Computed values

Compound, System, Functional, Remark, Stable charge across the gap of amorphous Si3N4 [e]
N dangling bond (backed by two Si) with added H near the interface of SiO2 on Si3N4, "2.9 Å deep in a-Si3N4, measured from interface 2", DFT-r2SCAN, one site in one model; shallow levels aren't counted; a lower structure may be missing, 0.00